Simulation summary

| Compound | Space group | Method | Total magnetic moment per atom [μB per atom] |
|---|---|---|---|
| tetragonal Pt₄NiCu₅ | P4/mmm, #123 | LAK | 0.11 |